DFT results

The (1 0 0) facet of tetragonal KNa2O4V [I-42m, No. 121] (5.7 Å slab) was studied in r2SCAN+rVV10, where its surface energy equals 0.62 J/m2. Within r2SCAN+SOC, the (0001) facet of rhombohedral Mo4Ta3 [R-3m, No. 166] (19.5 Å slab) (remark: doubtful: it includes the strain energy of another functional's geometry) is found to have a surface energy of 3.67 J/m2. Within r2SCAN, the (1 1 0) facet of orthorhombic Ga2IrSc [Cmcm, No. 63] (7.7 Å slab) is found to have a surface energy of 1.82 J/m2. The (0 0 1) facet of monoclinic Nb9Ta2 [C2/m, No. 12] (6.2 Å slab) was studied in PBEsol, where its surface energy equals 2.77 J/m2. The (0 0 1) facet of orthorhombic CaLa2Zn [Immm, No. 71] (18.4 Å slab) was studied in r2SCAN+SOC, where its surface energy equals 0.99 J/m2. The (1 1 1) facet of cubic Ir3Mn [Pm-3m, No. 221] (4.4 Å slab) was studied in r2SCAN+rVV10 (remark: doubtful: it includes the strain energy of another functional's geometry), where its surface energy equals 2.58 J/m2. The (1 0 0) facet of orthorhombic Cu2O3Zn [Pmmn, No. 59] (5.9 Å slab) was studied in PBEsol, where its surface energy equals 1.01 J/m2. The (1 0 1) facet of tetragonal Mo3Nb2Ti [P4/mmm, No. 123] (12.0 Å slab) was studied in PBEsol, where its surface energy equals 3.02 J/m2.